DFT results

* L12 AgAu3 (space group Pm-3m): r²SCAN bulk modulus B 140 GPa
* MgTa2O6 (space group P42/mnm), (110) surface: r2SCAN+rVV10 γ_surf 1.27 J m⁻²
* La2Y2Hf3O12 (lanthanum yttrium hafnium oxide) (space group #2): HSE06 computed minimum vertical gap between the valence and conduction bands 6.00 eV, D_calc 7.42 g/cm³, ΔE vs. competing phases 44 meV per atom
* Be3Mo2N4 (space group P-6m2): r²SCAN atomic volume 8.3 Å³ per atom